According to DFT-HSE06, ZnSbAs (#24) has a theoretical Eg^dir of 0.99 eV, a crystallographic density Dx of 5.94 g/cm^3 and an E_hull (compound itself excluded from the hull) of 79 meV/atom.